PET-OMat-S (machine-learned potential) run on SrZn2Au2Al2 (R-3m) finished: average volume per atom = 21.0 A^3/atom